First-principles data

crystal & space group & theory & result \\
\hline
BiInS2 & R-3m & r²SCAN & ρ 6.13 g/cc; energy relative to competing phases 169 meV atom⁻¹; cohesion energy 3.05 eV per atom; density of states at the Fermi energy 0.00 per eV per atom \\
AgPbBi$_3$Te$_3$(111) & Pm-3m, no. 221 & r²SCAN+rVV10 & surface energy 0.37 J/m^2 \\